Simulation summary

With G0W0@ωB97X-D3(BJ)//ωB97X-D3(BJ), we obtain for gaseous NEt (name: ethylnitrene) (remark: not checked against measurements) an ionisation energy of occupied level 13, counted from the highest, degenerate levels grouped of 23.0 eV, an ionisation energy of occupied level 14, counted from the highest, degenerate levels grouped of 23.8 eV, an ionisation energy of occupied level 15, counted from the highest, degenerate levels grouped of 26.6 eV and an ionisation energy of occupied level 16, counted from the highest, degenerate levels grouped of 28.1 eV.
With rev-vdW-DF2, we obtain for solid Pb2(hmds)2(OiPr)2 (molecular crystal, space group P-1, 1 formula unit per primitive cell) a volumetric mass density of 1.809 g/cc and a lowest optic mode frequency at the Brillouin-zone centre of 28 cm^-1.
Calculations on the ligand transfer F* + SiI4 → I* + SiFI3, which hands I to a top Li atom (originally bonded to 5 F) on LiF(100) (1.18 nm² cell) with r2SCAN+rVV10 (remark: not checked against measurements) yield an adsorption energy before reaction (negative if bound) of -0.50 eV, a reaction energy from the separated reactants to the adsorbed products, before desorption of 0.33 eV and a net reaction energy including product desorption, relative to the separated reactants, for the lowest-energy surface form found of -0.09 eV.
With PBEsol ΔSCF on r2SCAN+rVV10 geometries, we obtain for an F atom (bonded to C, and to W of the surface; one of 3 alike) of intact adsorbed hexafluorobutadiene on clean W(110) (0.88 nm⁻² coverage) (remark: its lab check passed, but had no case like this; at best metastable, as a reacted form is lower) an EB(F 1s) (EF = 0, calibrated to one experimental line) of 685.58 eV.
Calculations on the reaction MoCp2Cl2* → MoCp2Cl* + Cl* on Mo(110) precovered with 11.4 O per nm² (1.75 nm² of surface per periodic cell) with harmonic transition-state theory on r2SCAN+rVV10//rev-vdW-DF2 (remark: the same calculation in rev-vdW-DF2 missed its lab check on clean surfaces' barriers; the layer has a lower arrangement that the search missed; the barrier may be far too high, as the path may not begin at the reactant's lowest pose; the layer rearranges into a higher form than its reference, and a lower one may exist; no saddle was found on the path; may be too fast, as any rise to the separated fragments isn't counted) yield a log10(kf/s⁻¹) at 200 °C of 8.3, a log10(kf/s⁻¹) at 300 °C of 9.4 and a log10(kf/s⁻¹) at 400 °C of 10.1.
Calculations on an O atom (bonded to 2 Ga and 1 Zn; 3.46 Å from the defect) at interstitial H (charge +1; as a hydroxyl; nearest metals Ga at 2.4 Å, Ga at 2.4 Å, Ga at 2.8 Å, Zn at 3.0 Å and Ga at 3.1 Å) in amorphous multicomponent oxide with In, Ga and Zn cations in a mole ratio of 1:4:1 with DFT-r2SCAN (remark: such values missed their lab check; a learned potential made the glass; the sign means little, as η is near 1) yield a ¹⁷O NMR quadrupolar coupling parameter C_Q of 4.21 MHz and an EFG tensor asymmetry of 0.94.
With DFT-r2SCAN, we obtain for the recoil ejection of SiF from the surface of dimerized Si(100) (2×1) carrying 0.8 F atoms/nm² on former Cl sites of an adlayer of one Cl per dimer atom (outward momentum normal to the surface imparted to the entire SiF moiety, attached via 3 Si–Si bonds with its Si lying 1.95 Å beneath the topmost atom, 1.18 nm² simulation cell, 0 K) (remark: this method missed its lab check on differences between elements' cohesive energies) a neutral SiF removal energy at frozen geometry of 6.25 eV.
With TASK, we obtain for extra O atom at an interstitial site near the amorphous HfO2/amorphous In2O3 interface (a-In2O3, 2.9 Å from interface 2, bonding 1 Hf + 2 In (charge +1) / 4 In (charge -2)) (remark: one site in one model; the glass itself may hold the carrier; the defect moves or rebonds away from this site; a charge may be bound only by the small cell; the same calculation in HSE06 missed its lab check) a +1/0 trap level above the valence band edge of amorphous In2O3 of 0.40 eV.
Calculations on the reaction N-Si(SiCl3)Cl2* + N2H4 → N-Si(SiCl3)Cl(NHNH2)* + HCl (co-reactant's ligand exchange; following N-H* + Si2Cl6 → N-Si(SiCl3)Cl2* + HCl; the grafted Si is bonded to one NH of the surface; SiCl3 = trichlorosilyl) on β-Si3N4(0001) with 6.0 surface NH2 and 6.0 surface NH species per square nanometre (cell cross-section 1.50 nm² parallel to the surface) with r2SCAN+rVV10 yield a ΔE_ZPE of the intrinsic activation barrier (adsorbed state → TS) of -0.07 eV, a change in the transition-state energy on including ZPE, versus separated reactants of 0.05 eV, a change in zero-point energy on adsorption, before reaction of 0.12 eV and a ΔE_ZPE of the overall reaction, from separated reactants to separated products of -0.10 eV.
Calculations on a Zn atom (bonded to 4 O; 3.25 Å from the defect) at an O vacancy (charge +2; the missing O was bonded to 1 In and 3 Zn; nearest metals Zn at 1.7 Å, Zn at 1.9 Å, Zn at 2.5 Å, In at 2.7 Å and Zn at 3.3 Å) in amorphous ternary oxide containing indium and zinc in a mole ratio of 1 to 5 with HSE06 on r2SCAN geometries (remark: such values missed their lab check; a learned potential made the glass; includes a lasting rearrangement of the glass) yield a ⁶⁷Zn quadrupole coupling constant (C_Q) of 15.0 MHz.
With r2SCAN molecular dynamics, we obtain for the recoil ejection of Mo from the surface of bare β-Mo2N(001) (single trajectory, Mo bonded to 2 N atoms of the slab and 0.43 Å lower than the highest atom, given 7.835 eV of kinetic energy along the outward normal, 1.44 nm² supercell, T = 0 K) a local moment μ_Mo (within atomic spheres, t = 162.01 fs) of 4.52 Bohr magnetons and a local moment μ_Mo (within atomic spheres, t = 206.92 fs) of 4.55 Bohr magnetons.
Calculations on a C atom (bonded to 3 H and C; one of 4 alike) of intact adsorbed Hf(OEt)4 on clean Ru(0001) (0.63 nm⁻² coverage) with RPBE ΔSCF on r2SCAN+rVV10 geometries (remark: its lab check passed, but had no case like this) yield an EB(C 1s) (EF = 0, calibrated to one experimental line) of 284.41 eV.
Calculations on the intermediate in the aqueous cleavage of the Sn-O bond of Sn(OH)3-OGa(OH)2(H2O) (a cluster model of an oxide of In, Ga, Zn or Sn, such as IGZO or ITO) by HCl (3 further explicit waters, etchant at 1 mol/L, its parts already together, a path on which the metal first binds the new group; at this point: with the bond whole and a new group other than water on the metal) with ωB97M-V/SMD//B3LYP-D4 yield a Sn-O Wiberg bond order (bond to the leaving group) of 0.37, an IAO-derived charge of the tin center of 1.84 e, a partial charge on the leaving oxygen from intrinsic atomic orbital analysis of -0.83 e and a bond order (Wiberg) of the new Sn–Cl linkage of 0.63.
Calculations on Al+Mo co-substituted ZrO2 with the tetragonal P42/nmc structure (cation-site fractions: 12.5% Al, 6.25% Mo) (zero pressure, one Zr26Al4Mo2O64 SQS) with DFT-PBEsol (remark: the same calculation in r2SCAN+rVV10 missed its lab check; the monoclinic phase is strongly distorted; the tetragonal cell is distorted, and is tetragonal only on average) yield a relative energy (monoclinic phase = 0) of 6.8 meV per formula unit.
With DFT-r2SCAN, we obtain for the MnP-type NiSi(010) / hcp Ti(0001) junction (lower crystal first, 1:4 ratio of surface cells, max. strain 2.7%, 13° between close-packed directions of adjacent crystals) (remark: an idealized interface; the two crystals' first layers interlock; a lower structure may exist) an interlayer spacing (between the lower NiSi and the upper Ti) of 0.31 Å.
With r2SCAN with half a core hole, we obtain for an O atom (neighbours Ga at 1.90 Å (which has 4 O), Zn at 1.95 Å (4 O), In at 2.18 Å (5 O), In at 2.36 Å (6 O); 2.63 Å from the defect) at an O vacancy (charge 0; the missing O was bonded to 1 In, 1 Ga and 2 Zn; nearest metals Ga at 1.5 Å, Zn at 1.5 Å, In at 2.2 Å, Zn at 2.5 Å and Zn at 3.6 Å) in amorphous InGaZnO4 (cooled at 3 K/ps) (1 eV broadening, energy scale calibrated to ZnO's measured peak) (remark: such values missed their lab check; a learned potential made the glass) a photon energy at which the O K-edge absorption cross section first reaches 0.25 Mb of 532.03 eV, a centroid energy of the O K-edge absorption spectrum between 528 and 548 eV of 538.71 eV, an energy position of peak 1 of 2 in the O K-edge X-ray absorption near-edge structure of 537.9 eV and an E_peak (O K-edge XAS, 2nd of 2 peaks) of 547.3 eV.
Calculations on the first intermediate in the aqueous cleavage of the Si-Ge bond of SiF3-Ge(GeH3)3 (a cluster model of SiGe) by HF (3 further explicit waters, etchant at 1 mol/L, associative path; at this point: adduct) with B3LYP-D4/C-PCM yield a Si–Ge distance to the leaving group of 2.391 Å.
Calculations on Mg incorporated on the Hf sublattice (MgHf) in ferroelectric orthorhombic hafnium dioxide (M_tot = 1 μ_B at q = -1, M_tot = 0 μ_B at q = -2) with DFT-r2SCAN (remark: one charge is never the lowest (negative U); such barriers missed their lab check, and real ones can be far lower) yield a classical barrier for electron capture at charge state -1 (configuration-coordinate diagram) of 2.17 eV.
Calculations on the reaction SiCl3* → SiCl2* + Cl* (decomposition of an adsorbed fragment; the group's Cl moves to a surface Ge atom that is bonded to its site, and its Si atom bonds to a surface Ge atom that is bonded to its site) at neighbouring atoms of two dimers in one row (Ge-SiCl3 and Ge-Cl) on otherwise clean germanium (001)-(2×1) surface (cell cross-section 2.56 nm² parallel to the surface) with rev-vdW-DF2//r2SCAN+rVV10 (remark: r2SCAN+rVV10 missed its lab check on barriers; a state with two lone dangling bonds may have a lower, spin-polarized form) yield a ΔE‡ of 0.89 eV and a reverse reaction barrier of 0.34 eV.
Calculations on an In atom (bonded to 5 O and 1 H; to 6 O without the defect; 2.00 Å from the defect) at an O vacancy holding one H (charge +1; as H on metal; the missing O was bonded to 3 In and 1 Zn; nearest metals Zn at 1.9 Å, In at 2.1 Å, In at 2.2 Å, In at 2.8 Å and Zn at 3.0 Å) in amorphous multicomponent oxide with In, Ga and Zn cations in a mole ratio of 5:1:3 with DFT-r2SCAN (remark: such values missed their lab check, which had only other elements; a learned potential made the glass) yield an indium-115 quadrupolar coupling C_Q of 130 MHz and an EFG tensor asymmetry of 0.37.
With HSE06 (relaxed in HSE06), we obtain for interstitial H in amorphous In-Sn-Zn oxide (In:Sn:Zn = 1:1:1) (150-atom sample no. 2, Fermi level at the conduction band minimum, against ½H2) (remark: a learned potential made the glass; not checked against measurements; includes a lasting rearrangement of the glass) a defect formation energy at the lowest-energy site (q = -1, OH beside two trapped electrons) of -0.23 eV.
With ωB97M-V/SMD//B3LYP-D4, we obtain for aqueous Si-O scission with F⁻ as the etching species (Si(OH)2F-OSiH3 cluster for SiO2) (microsolvated by 4 extra waters, 1 mol/L etchant, associative route) (remark: this method missed its lab check) a Δ‡G at 25 °C (greatest increase from the reactants or any preceding local minimum) of 62.1 kJ/mol, a base-10 logarithm of the per-bond Eyring rate in s⁻¹ at 25 °C and an etchant concentration of 1 mol L⁻¹ of 1.9 and a log k2 (Eyring, per bond, k2 in M⁻¹ s⁻¹, 25 °C, infinite dilution) of 2.6.
Calculations on the complex formed by a vacant Zn site and Cl incorporated on the Te sublattice (VZn–ClTe) in ZnTe (zinc telluride) (space group F-43m, cubic) (charge -1, C3v symmetry, local vibrational mode: the only one, mostly of atoms other than the defect's Cl, in a phonon gap) with PBEsol at r2SCAN's lattice (remark: its lab check passed, but had no case like this) yield a harmonic mode frequency ω (64-site supercell, Brillouin zone sampled at one point) of 145 cm^-1.
With DFT-HSE06, we obtain for an interstitial Pt atom (Pt(i)) in zinc-blende gallium monoarsenide (in the lowest-energy configuration along its migration path) (remark: the same calculation in r2SCAN missed its lab check) a minimum principal component of the elastic dipole tensor for q = 0 (positive = expansive) of 7.4 eV, a P2 (q = 0), elastic dipole tensor eigenvalue with P1 ≤ P2 ≤ P3 (positive for expansion) of 7.4 eV and a P1 in the 0 charge state (elastic dipole principal values ordered P1 ≥ P2 ≥ P3, positive for dilatation of the crystal) of 7.7 eV.